formula & case & theory & remark & Bader charge state (average net charge) of newly added O attached to 2 Ge [e] & mean O-Ge bond length for added O bonded to 2 Ge [Å] \\
\hline
Ge(111), with one Cl on each top Ge atom, after adsorbing 0.8 O per nm² & 1.25 nm² cell & r²SCAN+rVV10 & a rebuilt layer, which a real surface needn't reach & -1.25 & 1.757 \\